Calculated properties

When Pt(NH3)4Cl2·4NH3 (space group #14) is calculated with r2SCAN+rVV10, the electron mass (at 7° from the normal to the ab plane) is 0.50 m_e, the electron mass (along b) is 0.56 m_e and the electron mass (at 7° from a) is 0.60 m_e. We ran r2SCAN+rVV10 on SnSeS (space group P63mc) and found that its electron mass (in the ab plane) is 0.32 m_e and its electron mass (along c) is 0.51 m_e. We ran r2SCAN+U+rVV10 on ordered Rb1.5Na0.5FeCl4 (space group #12) and found that its electron mass (along b) is 9.8 m_e. We ran r2SCAN+rVV10 on TlPdScCl6 (space group #149) and found that its electron mass (in the ab plane) is 8.2 m_e and its electron mass (along c) is 7.8 m_e. When NiIrF6 (space group #163) is calculated with r2SCAN+U, the electron mass (along c) is 6.0 m_e. We ran r2SCAN on K2CdPdO4 (space group P2/m) and found that its electron mass (along b) is 2.3 m_e, its electron mass (at 5° from [101]) is 2.7 m_e and its electron mass (along [10−1]) is 33 m_e. We ran r2SCAN+rVV10 on C20H24BrNO3 (space group #1) and found that its electron mass (at 21° from a) is 4.6 m_e and its electron mass (at 16° from [110]) is 7.6 m_e. We ran r2SCAN+rVV10 on C13H10ClN3OS (space group #2) and found that its electron mass (at 6° from a) is 4.8 m_e, its electron mass (at 10° from [01−1]) is 20 m_e and its electron mass (at 5° from [111]) is 35 m_e.